Simulation summary

Formula & Symmetry & System & Functional & Remark & Result & expt. \\
\hline
Mn$_2$PI & Cm & - & DFT-PBE & - & largest spin moment on one atom 3.733 μB & - \\
zinc-blende AlP & F-43m & +1.6% biaxial strain in the (111) plane, other dimensions held & GLLB-SC & - & electron effective mass 0.35 electron masses & - \\
ordered Mg$_{0.5}$Zn$_{0.5}$O & P4/mmm & - & LDA (VWN) & - & hole mass (harmonic mean over directions) 0.733 m_e & - \\
BaCaNI & Pmm2 & at 2 GPa & DFT-PBE & - & computed band gap 0.0 eV & - \\
ordered GaP$_{0.25}$As$_{0.75}$ & Pc & ε$_{biax}$ = +2% in the (010) plane & DFT-PBEsol & - & lattice constant a 6.998 Å; lattice constant b 7.847 Å; lattice constant c 6.997 Å; density 4.900 g/cm³; mean distance to the nearest neighbour 2.422 Å; shortest distance from As to its first shell of neighbours 2.445 Å & - \\
ordered Ge$_{0.25}$Si$_{0.75}$ & P3m1 & ε$_{biax}$ = -2% in the (10$\bar{1}$0) plane & DFT (LDA) & - & energy relative to the unstrained cell 11.31 meV/atom; mean in-plane stress, positive in tension -4.413 GPa & - \\
t-hafnium(IV) oxide & - & ε$_{biax}$ = +3% in the (001) plane & DFT-PBEsol & - & computed band gap 4.0 eV & HfO2 (phase not stated): band gap = 6.0 eV (gate dielectric) \\
ordered PbGe$_{2.5}$Si$_{2.5}$ & P3m1 & - & MACE-MPA-0 (machine-learned potential) & - & formation energy 0.2 eV per atom & - \\
GeSn2N4 & Pm & - & DFT-PBE & doubtful & hole mass (harmonic mean over directions) 2.346 m_e & - \\
ordered Hf$_{0.5}$Ti$_{0.5}$O$_2$ & C2 & ε$_{biax}$ = +2% in the (001) plane & DFT-PBEsol & - & computed smallest direct gap 3.094 eV & - \\
Sn$_2$C$_5$Si & R3m & - & DFT-PBE & - & formation energy 1.1 eV per atom & - \\
Al$_3$YB$_2$N$_6$ & Cm & - & DFT-PBEsol & - & volume 11 Å³ per atom & - \\
Al$_3$InAs$_3$Sb & Ima2 & with the lattice vectors of GaAl$_3$As$_3$Sb & PBE+D3(BJ) & - & electron effective mass 0.15 electron masses & - \\
ZrSi$_3$O$_8$ & C222 & - & DFT-HSE06 & - & computed smallest direct gap 6.341 eV & - \\
PtRu$_7$ & Im$\bar{3}$m & with the lattice vectors of Ru$_7$Co & DFT (LDA) & - & density of states within about 0.2 eV of the Fermi level 1.981 states/eV per atom & - \\
In3GaPSb2As & Pmm2 & -1% uniaxial strain along [001] & DFT-PBEsol & - & lowest optical phonon at the zone centre (negative if imaginary) 38.62 cm⁻¹ & - \\
ordered Sn$_{0.25}$Si$_{0.75}$O$_2$ & P3 & (0001) biaxial strain, ε$_∥$ = +3%, ε$_⊥$ = 0 & DFT-PBEsol & - & computed smallest direct gap 3.302 eV & - \\
InGaN2 & Cm & - & DFT-PBE & - & volume 14 Å³ per atom & - \\
tantalum monoarsenide & P6$_3$/mmc & - & PET-OMat-S (machine-learned potential) & - & bulk modulus 166 GPa & - \\
In$_2$CaSi$_2$ & P4mm & uniaxial [001] strain of +0.5% & DFT-PBEsol & - & volume 27 Å³ per atom & - \\
Y3NiAlS7 & P63 & spins ferromagnetic & DFT-r2SCAN & - & largest spin moment on one atom 1.350 μB & - \\
CdPbSeTe & R3m & under uniaxial strain of +1.6% in the [0001] direction, other dimensions fixed & DFT-r2SCAN & - & mean distance to the nearest neighbour 3.000 Å & - \\
NiPtK$_4$H$_4$ & P4/mmm & uniaxial [110] strain of -1% & DFT-PBE & - & energy relative to the unstrained cell 0.228 meV/atom; uniaxial stress, positive in tension -0.358 GPa & - \\
ZrSSe & - & ultrathin sheet & RPBE & - & electron affinity 5.1 eV & - \\
CuSrOS & Cmcm & - & r2SCAN+rVV10 & - & formation energy -1.6 eV per atom & - \\
PtIrSi$_2$ & P2$_1$/m & - & WC & - & computed band gap 0.0 eV & - \\
PbSn$_2$Si & Pmm2 & - & PET-OMat-S (machine-learned potential) & - & lowest optical phonon at the zone centre (negative if imaginary) 33.85 cm⁻¹ & - \\
ordered Ta$_{1.5}$Nb$_{0.5}$O$_5$ & Pm & - & DFT-PBE & - & hole mass (harmonic mean over directions) 2.142 m_e & - \\
paraelectric LiNbO3 & R-3c & - & SCAN & - & electron effective mass 0.62 electron masses & - \\
Cs2KCo2F9 & P63/mmc & - & PBE+U & - & volume 18 Å³ per atom & - \\
In2Al4P3As3 & Cm & - & HSE06@PBE & - & computed band gap 2.1 eV & - \\
Co$_2$FeWP$_2$ & Pmc2$_1$ & - & DFT-PBE & - & lattice constant a 3.597 Å; lattice constant b 6.663 Å; lattice constant c 5.830 Å; density 9.969 g/cm³; mean distance to the nearest neighbour 2.235 Å; shortest distance from Co to its first shell of neighbours 2.144 Å & - \\